Simulation summary

Hole carriers in Ba2MgMoO6 (#225) was studied in r²SCAN with spin–orbit coupling, where its Seebeck coefficient α for a doping density of 1e+18/cm³ at 600 K equals 827 uV/K, its Seebeck coefficient α for a doping density of 1e+19/cm³ at 600 K equals 629 uV/K, its Seebeck coefficient α for a doping density of 1e+20/cm³ at 600 K equals 430 uV/K and its Seebeck coefficient α for a doping density of 1e+21/cm³ at 600 K equals 234 uV/K. Hole carriers in ZrTe3 (#11) was studied in HSE06 with spin–orbit coupling, where its Seebeck coefficient α for a doping density of 1e+18/cm³ at 600 K equals -40 uV/K, its Seebeck coefficient α for a doping density of 1e+19/cm³ at 600 K equals -41 uV/K, its Seebeck coefficient α for a doping density of 1e+20/cm³ at 600 K equals -43 uV/K and its Seebeck coefficient α for a doping density of 1e+21/cm³ at 600 K equals -59 uV/K. Within HSE06 with spin–orbit coupling, hole carriers in β-CuI (#164) is found to have a Seebeck coefficient α for a doping density of 1e+18/cm³ at 600 K of 558 uV/K, a Seebeck coefficient α for a doping density of 1e+19/cm³ at 600 K of 362 uV/K, a Seebeck coefficient α for a doping density of 1e+20/cm³ at 600 K of 184 uV/K and a Seebeck coefficient α for a doping density of 1e+21/cm³ at 600 K of 81 uV/K. N-type conduction in hexahydroborite (Ca[B(OH)4]2·2H2O) was studied in HSE06 with spin–orbit coupling, where its Seebeck coefficient α for a doping density of 1e+18/cm³ at 600 K equals -506 uV/K, its Seebeck coefficient α for a doping density of 1e+19/cm³ at 600 K equals -310 uV/K and its Seebeck coefficient α for a doping density of 1e+20/cm³ at 600 K equals -133 uV/K. Hole carriers in Na2O (#225) was studied in r²SCAN with spin–orbit coupling (remark: The holes are so heavy that they may hop rather than move in bands, which the calculation assumes), where its Seebeck coefficient α for a doping density of 1e+18/cm³ at 600 K equals 980 uV/K, its Seebeck coefficient α for a doping density of 1e+19/cm³ at 600 K equals 782 uV/K, its Seebeck coefficient α for a doping density of 1e+20/cm³ at 600 K equals 583 uV/K and its Seebeck coefficient α for a doping density of 1e+21/cm³ at 600 K equals 385 uV/K. Within HSE06 with spin–orbit coupling, n-type conduction in CaPd2F6 (#15) is found to have a Seebeck coefficient α for a doping density of 1e+18/cm³ at 600 K of -762 uV/K, a Seebeck coefficient α for a doping density of 1e+19/cm³ at 600 K of -563 uV/K, a Seebeck coefficient α for a doping density of 1e+20/cm³ at 600 K of -366 uV/K and a Seebeck coefficient α for a doping density of 1e+21/cm³ at 600 K of -172 uV/K. N-type conduction in Sn2SiS4 (#14) was studied in HSE06 with spin–orbit coupling, where its Seebeck coefficient α for a doping density of 1e+18/cm³ at 600 K equals -660 uV/K, its Seebeck coefficient α for a doping density of 1e+19/cm³ at 600 K equals -462 uV/K, its Seebeck coefficient α for a doping density of 1e+20/cm³ at 600 K equals -267 uV/K and its Seebeck coefficient α for a doping density of 1e+21/cm³ at 600 K equals -91 uV/K. Hole carriers in CaZnAsF (#129) was studied in r²SCAN with spin–orbit coupling, where its Seebeck coefficient α for a doping density of 1e+18/cm³ at 600 K equals 689 uV/K, its Seebeck coefficient α for a doping density of 1e+19/cm³ at 600 K equals 492 uV/K, its Seebeck coefficient α for a doping density of 1e+20/cm³ at 600 K equals 297 uV/K and its Seebeck coefficient α for a doping density of 1e+21/cm³ at 600 K equals 112 uV/K.